Simulation summary

[PBEsol] metallic silver (space group Fm-3m, No. 225), Ni on Ag's site at the 1/2⟨110⟩ edge dislocation, b = 1/2⟨110⟩, line direction ⟨112⟩, slip plane (111), defect spacing of 9.9 Å along the line: Ni nearest-neighbour distance in bulk = 2.80 Å, Lowdin charge of Ni, bulk = 0.06 e
[r2SCAN] nickel interstitial in amorphous Hf2Si2O5N2, charge state +3, averaged over the lowest-energy site in each cell (remark: this method missed its lab check; a learned potential made the glass; charge or spin leaves the guest in some cells): distance between Ni and the closest atom = 1.96 Å
[r2SCAN] nickel interstitial in amorphous HfAl2O5, charge state +1, averaged over the lowest-energy site in each cell (remark: this method missed its lab check; a learned potential made the glass): distance between Ni and the closest atom = 1.94 Å
[r2SCAN] an extra Ni atom in amorphous InGaZnO4, charge +2, mean over cells' lowest sites (remark: this method missed its lab check; a learned potential made the glass): distance between Ni and the closest atom = 1.99 Å